alpha-cristobalite SiO2 (101) surface carrying 4.9 × 10¹⁴ single silanols/cm², band of the O-H stretch of weakly hydrogen-bonded OH bonded to Si (the higher in wavenumber of 2 such; 2 modes per cell) at the reacting site before the step O-H* + Si(nPr)Cl3 → O-Si(nPr)Cl2* + HCl, supercell cross-section 1.6 nm² by r2SCAN+rVV10 (remark: such values missed their lab check in r2SCAN+rVV10) -> intensity-weighted mean harmonic frequency 3773 1/cm, harmonic wavenumber with deuterium substituted for hydrogen 2747 1/cm